We ran DFT-r2SCAN on GaNiIO$_6$ (P$\bar{3}$1c) and found that its conduction-band density-of-states effective mass is 0.39 m_0, its effective density of states at the conduction band edge at room temperature is 6.2e+18 cm⁻³, its energy difference from the first conduction band to the next with the same spin is 0.91 eV, its m$_h$* is 6.4 m_0, its m$_h$* (DOS) is 16 m_0 and its valence band effective density of states N$_v$ at room temperature is 1.6e+21 cm⁻³.

When Ni$_2$CaP$_4$ (I4/mmm) is calculated with DFT-r2SCAN, the formation energy is -0.69 eV per atom.

When AlRhPt$_2$ (Cmmm) is calculated with DFT-r2SCAN, the V/N is 14.4 A^3/atom.

We ran DFT-r2SCAN on PtCuLa$_2$O$_6$ (P2$_1$/c) and found that its calculated minimum direct band gap is 0.49 eV and its calculated E$_g$^SOC is 0.39 eV.

When TiCu$_3$Se$_4$ (P$\bar{4}$3m) is calculated with DFT-r2SCAN, the real part of the dielectric function at 633 nm is 7.8 and the imaginary permittivity ε″ at 633 nm is 0.68.

We ran r2SCAN+U shifted to the HSE06 gap on CeTiF7 (P21) and found that its calculated energy difference ΔE (absorption onset minus band gap) is 0.00 eV, its photon energy hν at the 10 per micron onset of direct absorption is 2.67 eV, its optical absorption coefficient for vertical transitions at a wavelength of 589 nm is 0.00 per μm and its limiting efficiency of a 0.5-micrometre-thick solar cell based on the direct absorption spectrum is 5.7 %.

We ran r2SCAN+rVV10 on SrAs (P$\bar{6}$m2) and found that its formation energy is -1.27 eV per atom.

When RhGeTe (P2$_1$/c) is calculated with DFT-r2SCAN, the formation energy is -0.52 eV per atom.

We ran DFT-r2SCAN on RhMg$_2$Sc (I4/mmm) and found that its V/N is 19.3 A^3/atom.

When Zr3Si (I4/mmm) is calculated with DFT-r2SCAN, the CIE 1976 lightness is 78, the CIELAB red-green coordinate a* is 1, the b* coordinate in CIELAB colour space is 4 and the CIE 1976 a,b chroma is 4.

We ran DFT-HSE06 on NaTlPb2Se4 (P2/m) and found that its calculated VBM–CBM gap is 0.00 eV.

When H$_8$O$_8$P$_2$ (Pccn) is calculated with r2SCAN+rVV10, the formation energy is -1.43 eV per atom.

When PdTi$_2$HfN (P4/mmm) is calculated with DFT-r2SCAN, the reflectivity (450 nm) is 51 %, the reflectivity (550 nm) is 48 %, the reflectivity (633 nm) is 49 % and the reflectivity (650 nm) is 50 %.

When LaGaP (C2/m) is calculated with r2SCAN+rVV10, the absolute value of eQV_zz/h at the gallium nucleus is 37.4 MHz, the maximum gallium nuclear quadrupole resonance (NQR) frequency is 19.1 MHz, the V$_{zz}$ at the P nucleus is 4.14 ×10²¹ V/m² and the η$_Q$(P) is 0.01.

We ran DFT-r2SCAN on V4SbSe8 (I-4m2) and found that its V/N is 23.0 A^3/atom.

We ran r2SCAN+U+rVV10 on HfMnF$_6$ (C2/m) and found that its average QTAIM atomic volume of Mn is 10.4 Å3, its average QTAIM atomic volume of Hf is 9.8 Å3 and its average QTAIM atomic volume of F is 14.9 Å3.